First-principles data

formula, case, theory, remark, isotropic hyperfine parameter a for In-115 [MHz], ¹¹⁵In hyperfine interaction along the principal axis of weakest coupling [MHz], middle eigenvalue of the In-115 hyperfine matrix (ordered by magnitude) [MHz], A_max(¹¹⁵In) (hyperfine principal value of largest magnitude) [MHz]
amorphous In-Ga-Zn oxide (In:Ga:Zn = 1:1:2), "In atom (neighbours O at 2.10, 2.11, 2.13, 2.16 and 2.18 Å; nearest metal Zn at 3.04 Å; 4.44 Å from the defect) at an O vacancy (charge +1; the missing O was bonded to 2 In and 2 Zn; nearest metals Zn at 1.8 Å, In at 2.2 Å, In at 2.5 Å, Zn at 2.6 Å and Ga at 3.3 Å)", HSE06 on r2SCAN geometries, not checked against measurements; a learned potential made the glass; this method's Ga and In couplings were 30 to 70% too small in two measured radicals; the isotropic part lacks core polarization; this form is never the stable one in HSE06, 69.4, 68.1, 68.4, 71.6
low-density non-crystalline InGaZnO4 (mass density 5.53 g/cm³), "In atom (neighbours O at 2.06, 2.07, 2.10, 2.16 and 2.21 Å; nearest metal Ga at 2.99 Å; 2.66 Å from the defect) at an O vacancy (charge +1; the missing O was bonded to 2 In, 1 Ga and 1 Zn; nearest metals Zn at 1.7 Å, Ga at 1.9 Å, In at 2.3 Å, In at 2.7 Å and Zn at 3.8 Å)", LAK on r2SCAN geometries, not checked against measurements; a learned potential made the glass; the isotropic part lacks core polarization; this form is never the stable one in HSE06, -71.3, -63.6, -74.5, -75.8